Simulation summary

Compound; Case; Theory; Remark; Result
polar o-phase of Hf0.5Zr0.5O2 (space group Pca2_1) doped with W at 6.25% of cation sites and charge-balanced by vacancies on 3.12% of cation sites; stress-free, one quasi-random Zr15Hf14W2O64 cell, uniform polarization reversal with oxygen crossing the cation planes, through Pbcm; LDA; not checked against measurements; "polarization switching barrier 140.6 meV per formula unit; energy offset of the reversed-polarization state from the starting state, without dopant migration 3.1 meV per formula unit; spontaneous polarization Ps (half the switched charge along c) 66.3 μC/cm2"
polar orthorhombic (Pca21) HfO2 with Mg on 3.12% of the cation sites and compensating vacancies on 1.56% of the O sites; (001) film at +1% biaxial strain, one quasi-random Hf31MgO63 cell, uniform polarization reversal with the polar and spacer layers swapping roles; PBEsol; not checked against measurements; "polarization switching barrier 36.3 meV per formula unit; energy offset of the reversed-polarization state from the starting state, without dopant migration 15.0 meV per formula unit; spontaneous polarization Ps (half the switched charge along c) 48.3 μC/cm2"
GaN (wurtzite), Sc content 45.8% of cation sites; stress-free, one quasi-random Ga26Sc22N48 cell, uniform polarization reversal through the layered hexagonal structure; r2SCAN+rVV10; not checked against measurements; "polarization switching barrier 107.5 meV per formula unit; energy offset of the reversed-polarization state from the starting state, without dopant migration -1.8 meV per formula unit"
polar Pca2₁ phase of HfO2 with 6.25 cat.% Y and F on 3.12% of anion sites; stress-free, one quasi-random Hf30Y2O62F2 cell, uniform polarization reversal through the tetragonal structure; r2SCAN+rVV10; "not checked against measurements; the tetragonal structure is distorted"; "polarization switching barrier 79.9 meV per formula unit; energy offset of the reversed-polarization state from the starting state, without dopant migration 11.7 meV per formula unit; spontaneous polarization Ps (half the switched charge along c) 50.1 μC/cm2"
polar orthorhombic (Pca21) ZrO2 with Y on 6.25% of the cation sites and compensating vacancies on 1.56% of the O sites; (111) film at -2% biaxial strain, one quasi-random Zr30Y2O63 cell, uniform polarization reversal with oxygen crossing the cation planes, through Pbcm; r2SCAN; not checked against measurements; "polarization switching barrier 132.0 meV per formula unit; energy offset of the reversed-polarization state from the starting state, without dopant migration 7.6 meV per formula unit; spontaneous polarization Ps (half the switched charge along c) 67.0 μC/cm2"
polar orthorhombic (Pca21) Hf0.5Zr0.5O2 with Gd on 6.25% of the cation sites and compensating vacancies on 1.56% of the O sites; (111) film at -1% biaxial strain, one quasi-random Hf15Zr15Gd2O63 cell, uniform polarization reversal through the tetragonal structure; r2SCAN; "not checked against measurements; the tetragonal structure is distorted"; "polarization switching barrier 50.8 meV per formula unit; energy offset of the reversed-polarization state from the starting state, without dopant migration 24.6 meV per formula unit; spontaneous polarization Ps (half the switched charge along c) 48.8 μC/cm2"
Y–Gd co-doped polar o-phase HfO2 (Pca2_1) with Y on 3.12% and Gd on 3.12% of cation sites, compensated by vacancies on 1.56% of O sites; stress-free, one quasi-random Hf30YGdO63 cell, uniform polarization reversal with oxygen crossing the cation planes, through Pbcm; r2SCAN; not checked against measurements; "polarization switching barrier 173.2 meV per formula unit; energy offset of the reversed-polarization state from the starting state, without dopant migration 3.3 meV per formula unit; spontaneous polarization Ps (half the switched charge along c) 68.3 μC/cm2"
polar orthorhombic (Pca21) HfO2 with Al on 12.5% of the cation sites and compensating vacancies on 3.12% of the O sites, with the dopants filling adjacent cation planes in turn, normal to the polar phase's b axis; stress-free, Hf28Al4O62 cell, uniform polarization reversal with oxygen crossing the cation planes, through Pbcm; PBEsol; not checked against measurements; "polarization switching barrier 178.9 meV per formula unit; energy offset of the reversed-polarization state from the starting state, without dopant migration 1.6 meV per formula unit; spontaneous polarization Ps (half the switched charge along c) 74.5 μC/cm2"
wurtzite GaN with a Sc cation site fraction of 50% and every dopant column along c fully occupied; stress-free, Ga24Sc24N48 cell, uniform polarization reversal through the layered hexagonal structure; LDA; not checked against measurements; "polarization switching barrier 62.3 meV per formula unit; energy offset of the reversed-polarization state from the starting state, without dopant migration -0.1 meV per formula unit"
AlN (wurtzite), Sc content 41.7% of cation sites; (0001) film at 0% biaxial strain, one quasi-random Al28Sc20N48 cell, uniform polarization reversal through the layered hexagonal structure; PBEsol; not checked against measurements; "polarization switching barrier 122.0 meV per formula unit; energy offset of the reversed-polarization state from the starting state, without dopant migration -2.2 meV per formula unit"
polar orthorhombic Hf0.5Zr0.5O2 (space group 29) with a cation-site Ce fraction of 6.25%; (001) film at 0% biaxial strain, one quasi-random Hf15Zr15Ce2O64 cell, uniform polarization reversal through the tetragonal structure; HSE06 on r2SCAN+rVV10 geometries; not checked against measurements; polarization switching barrier 50.8 meV per formula unit
polar orthorhombic HfO2 (space group 29) with a cation-site Ce fraction of 6.25%; (001) film at -2% biaxial strain, one quasi-random Hf30Ce2O64 cell, uniform polarization reversal with oxygen crossing the cation planes, through Pbcm; LDA; not checked against measurements; "polarization switching barrier 138.7 meV per formula unit; energy offset of the reversed-polarization state from the starting state, without dopant migration -0.2 meV per formula unit; spontaneous polarization Ps (half the switched charge along c) 69.4 μC/cm2"
polar orthorhombic (Pca21) ZrO2 with Ca on 3.12% of the cation sites and compensating vacancies on 1.56% of the O sites; (001) film at -3% biaxial strain, one quasi-random Zr31CaO63 cell, lowest unconstrained path found for polarization reversal in 32 formula units; LDA; "not checked against measurements; the path passes a structure below both polar states"; polarization switching barrier 24.5 meV per formula unit
polar orthorhombic Hf0.5Zr0.5O2 (space group 29) with a cation-site Ti fraction of 6.25%; (111) film at 0% biaxial strain, one quasi-random Hf15Zr15Ti2O64 cell, lowest unconstrained path found for polarization reversal in 32 formula units; r2SCAN+rVV10; not checked against measurements; polarization switching barrier 47.1 meV per formula unit
Al0.67Sc0.33N (wurtzite), Gd content 4.17% of cation sites; stress-free, one quasi-random Al30Sc16Gd2N48 cell, uniform polarization reversal through the layered hexagonal structure; LDA; not checked against measurements; "polarization switching barrier 59.9 meV per formula unit; energy offset of the reversed-polarization state from the starting state, without dopant migration 3.1 meV per formula unit"
polar Pca2₁ phase of ZrO2 with 12.5 cat.% Nb and N on 6.25% of anion sites; stress-free, one quasi-random Zr28Nb4O60N4 cell, uniform polarization reversal with oxygen crossing the cation planes, through Pbcm; r2SCAN+rVV10; not checked against measurements; "polarization switching barrier 113.1 meV per formula unit; energy offset of the reversed-polarization state from the starting state, without dopant migration 6.1 meV per formula unit; spontaneous polarization Ps (half the switched charge along c) 66.0 μC/cm2"
wurtzite GaN with Ca on 16.7% of the cation sites and Zr on 16.7% of the cation sites; stress-free, one quasi-random Ga32Ca8Zr8N48 cell, lowest unconstrained path found for polarization reversal in 48 formula units; HSE06 on r2SCAN+rVV10 geometries; not checked against measurements; polarization switching barrier 58.9 meV per formula unit
polar orthorhombic (Pca21) ZrO2 with Sc on 6.25% of the cation sites and compensating vacancies on 1.56% of the O sites; (111) film at -2% biaxial strain, one quasi-random Zr30Sc2O63 cell, lowest unconstrained path found for polarization reversal in 32 formula units; r2SCAN; "not checked against measurements; its saddle is one of uniform reversal"; polarization switching barrier 17.2 meV per formula unit
polar orthorhombic (Pca21) Hf0.5Zr0.5O2 with Mg on 3.12% of the cation sites and compensating vacancies on 1.56% of the O sites; (111) film at -2% biaxial strain, one quasi-random Zr16Hf15MgO63 cell, uniform polarization reversal with oxygen crossing the cation planes, through Pbcm; r2SCAN+rVV10; not checked against measurements; "polarization switching barrier 131.0 meV per formula unit; energy offset of the reversed-polarization state from the starting state, without dopant migration 1.5 meV per formula unit; spontaneous polarization Ps (half the switched charge along c) 65.0 μC/cm2; spontaneous polarization Ps perpendicular to the film plane 38.8 μC/cm2"
polar orthorhombic (Pca21) HfO2 with Ca on 3.12% of the cation sites and compensating vacancies on 1.56% of the O sites; (001) film at -3% biaxial strain, one quasi-random Hf31CaO63 cell, uniform polarization reversal with oxygen crossing the cation planes, through Pbcm; PBEsol; not checked against measurements; "polarization switching barrier 127.0 meV per formula unit; energy offset of the reversed-polarization state from the starting state, without dopant migration -0.2 meV per formula unit; spontaneous polarization Ps (half the switched charge along c) 65.2 μC/cm2"
polar orthorhombic (Pca21) Hf0.5Zr0.5O2 with Y on 6.25% of the cation sites and compensating vacancies on 1.56% of the O sites; (111) film at -3% biaxial strain, one quasi-random Hf15Zr15Y2O63 cell, uniform polarization reversal with oxygen crossing the cation planes, through Pbcm; LDA; not checked against measurements; "polarization switching barrier 122.9 meV per formula unit; energy offset of the reversed-polarization state from the starting state, without dopant migration 12.3 meV per formula unit; spontaneous polarization Ps (half the switched charge along c) 66.4 μC/cm2"
polar orthorhombic ZrO2 (space group 29) with a cation-site Ti fraction of 12.5%; stress-free, one quasi-random Zr28Ti4O64 cell, uniform polarization reversal with oxygen crossing the cation planes, through Pbcm; HSE06 on r2SCAN+rVV10 geometries; not checked against measurements; polarization switching barrier 133.3 meV per formula unit
AlN (wurtzite), Gd content 16.7% of cation sites; (0001) film at 0% biaxial strain, one quasi-random Al40Gd8N48 cell, lowest unconstrained path found for polarization reversal in 48 formula units; PBEsol; not checked against measurements; polarization switching barrier 63.1 meV per formula unit
wurtzite polymorph of Al0.75Sc0.25N with 4.17 vacancies per 100 cation sites charge-balanced by 4.17 vacancies per 100 N sites; stress-free, one quasi-random Al34Sc12N46 cell, lowest unconstrained path found for polarization reversal in 48 formula units; r2SCAN+rVV10; not checked against measurements; polarization switching barrier 53.8 meV per formula unit
wurtzite AlN with Mg on 16.7% of the cation sites and Ta on 8.33% of the cation sites; (0001) film at +1% biaxial strain, one quasi-random Al36Mg8Ta4N48 cell, uniform polarization reversal through the layered hexagonal structure; LDA; not checked against measurements; "polarization switching barrier 211.1 meV per formula unit; energy offset of the reversed-polarization state from the starting state, without dopant migration 6.3 meV per formula unit; spontaneous polarization Ps (half the switched charge along c) 122.0 μC/cm2"
HfO2 in space group Pca2₁ (No. 29); stress-free, uniform polarization reversal with oxygen crossing the cation planes, through Pbcm; HSE06 on r2SCAN+rVV10 geometries; not checked against measurements; polarization switching barrier 200.1 meV per formula unit
polar orthorhombic Hf0.5Zr0.5O2 (space group 29) with a cation-site Sn fraction of 6.25%; stress-free, one quasi-random Hf15Zr15Sn2O64 cell, uniform polarization reversal with the polar and spacer layers swapping roles; r2SCAN; "not checked against measurements; another path to the same state is lower"; polarization switching barrier 47.5 meV per formula unit
polar orthorhombic (Pca21) HfO2 with Al on 6.25% of the cation sites and compensating vacancies on 1.56% of the O sites; (001) film at -1% biaxial strain, one quasi-random Hf30Al2O63 cell, uniform polarization reversal with oxygen crossing the cation planes, through Pbcm; r2SCAN+rVV10; not checked against measurements; "polarization switching barrier 149.1 meV per formula unit; energy offset of the reversed-polarization state from the starting state, without dopant migration 14.5 meV per formula unit; spontaneous polarization Ps (half the switched charge along c) 71.2 μC/cm2"
polar orthorhombic ZrO2 (space group 29) with a cation-site Ce fraction of 18.8%; stress-free, one quasi-random Zr26Ce6O64 cell, uniform polarization reversal through the tetragonal structure; r2SCAN; not checked against measurements; "polarization switching barrier 10.4 meV per formula unit; energy offset of the reversed-polarization state from the starting state, without dopant migration 1.1 meV per formula unit; spontaneous polarization Ps (half the switched charge along c) 40.7 μC/cm2"
polar orthorhombic (Pca21) ZrO2 with Y on 12.5% of the cation sites, Ce on 6.25% of the cation sites and compensating vacancies on 3.12% of the O sites; stress-free, one quasi-random Zr26Y4Ce2O62 cell, uniform polarization reversal through the tetragonal structure; PBEsol; "not checked against measurements; the polar phase is strongly distorted; includes an atom's hop to another site"; "polarization switching barrier 7.3 meV per formula unit; energy offset of the reversed-polarization state from the starting state, without dopant migration 5.5 meV per formula unit; spontaneous polarization Ps (half the switched charge along c) 30.2 μC/cm2"
polar orthorhombic ZrO2 (space group 29) with a cation-site Si fraction of 6.25%; stress-free, one quasi-random Zr30Si2O64 cell, uniform polarization reversal with oxygen crossing the cation planes, through Pbcm; HSE06 on r2SCAN+rVV10 geometries; not checked against measurements; polarization switching barrier 198.9 meV per formula unit
polar orthorhombic (Pca21) ZrO2 with Sr on 6.25% of the cation sites and compensating vacancies on 3.12% of the O sites, with the dopants filling adjacent cation planes in turn, normal to the polar phase's b axis; stress-free, Zr30Sr2O62 cell, uniform polarization reversal with oxygen crossing the cation planes, through Pbcm; r2SCAN; not checked against measurements; "polarization switching barrier 172.0 meV per formula unit; energy offset of the reversed-polarization state from the starting state, without dopant migration 0.0 meV per formula unit; spontaneous polarization Ps (half the switched charge along c) 64.6 μC/cm2"